We ran r²SCAN+rVV10 on the etch step (*N)SiF3 + HF(g) + HF(g) → *NH + HF(g) + SiF4(g) (HF breaking the last Si-N back bond, with a second HF as the proton's relay; once the site has reacted with 2 HF; the site also has a dative bond) on (0001) surface of β-Si3N4 with 6.0 NH2 nm⁻² and 6.0 NH nm⁻² (surface unit cell of 1.50 nm²) (remark: the reference surface relaxed to a lower form) and found that its length of the newly formed N-H bond in the product is 1.01 Å.
When HCO(ads) → CO(ads) + H(ads) on IrAl(110) with mixed Al/Ir termination is calculated with RPBE//rev-vdW-DF2, the Ea from the adsorbed reactant is 0.71 eV.
We ran scalar-relativistic ωB97M-V on the nitrogen–potassium neutral-atom pair in isolation (lowest electronic state found, head-on collision, vs. center-of-mass energy) (remark: not checked against measurements) and found that its turning-point distance for a collision energy of 1 eV is 1.735 Å, its turning-point distance for a collision energy of 3 eV is 1.492 Å, its turning-point distance for a collision energy of 10 eV is 1.180 Å, its turning-point distance for a collision energy of 30 eV is 0.958 Å, its turning-point distance for a collision energy of 100 eV is 0.741 Å and its turning-point distance for a collision energy of 300 eV is 0.541 Å.
When a bromine substitutional on nitrogen (BrN) in wurtzite gallium nitride (under the most favourable growth conditions for the dopant, Δμ_Br = -1.31 eV and Δμ_N = -1.3 eV relative to the elemental phases) is calculated with r²SCAN with HSE06 band edges + a hydrogenic model with r²SCAN's band mass (remark: not converged with the cell's size; not checked against measurements), the formation energy E_f of the defect with charge +1 for a Fermi level at the top of the valence band is 2.68 eV and the formation energy E_f of the defect with charge 0 for a Fermi level at the top of the valence band is 5.87 eV.
We ran PBEsol ΔSCF on r²SCAN+rVV10 geometries on an Al atom (in C2H6Al; bonded to 2 C, and to 3 Ru of the surface) of the adsorbed product of the step AlMe3 → AlMe2* + Me* on bare Ru(0001) (coverage 0.99 per nm²) (remark: its lab check passed, but had no case like this; its calibration, in a metal, may not carry over; the product may have lower forms) and found that its Al 2p3/2 binding energy (referenced to the Fermi level, calibrated to one measured line) is 72.50 eV.
We ran r2SCAN on an O atom (bonded to 3 In and 1 Zn; 3.68 Å from the defect) at interstitial H (charge -1; as a hydroxyl; nearest metals Ga at 2.4 Å, In at 2.6 Å, In at 2.8 Å, Ga at 2.8 Å and In at 2.8 Å) in low-density amorphous InGaZnO4 (5.53 g/cm³) (remark: not checked against measurements; a learned potential made the glass; the structure isn't a minimum in HSE06; metals trap two of the electrons, and in HSE06 such forms are almost never as stable as charge +1; includes a lasting rearrangement of the glass; without the cell's charged background, about 0.2 eV higher per unit of positive charge; with the core hole its sign may differ) and found that its O 1s binding energy shift in the initial-state approximation, relative to the O mean in the pristine film is -0.36 eV and its initial-state O 1s core-level binding energy shift relative to the same atom in the defect-free structure is 0.00 eV.
When an ordered monolayer of the alkyne C20H38 (Si-H* + R-C≡CH → Si-CH=CHR*, R = octadecyl) on Si(100)-(2×1), with one H on each dimer atom (3.38 molecules per nm², 2 per cell) is calculated with rev-vdW-DF2 (remark: this kind of calculation missed its lab check), the film thickness from the topmost atom of the uncoated substrate to the topmost atom of the monolayer, ignoring hydrogen is 15.1 Å.
We ran ωB97M-V//r²SCAN+rVV10 with a CCSD(T) cluster correction on the reaction GeCl2(g) + H* → GeHCl2* (insertion in a surface bond) at a surface Ge atom on Ge(110) surface covered with adsorbed hydrogen (surface cell area 1.36 nm²) (remark: not checked against measurements) and found that its activation energy from the adsorbed state is 1.26 eV, its ΔE‡ measured from the infinitely separated reactants is 0.78 eV and its ΔE‡_rev is 1.87 eV.